NbNaTe2 (R3m) by HSE → theoretical E_g 0.9 eV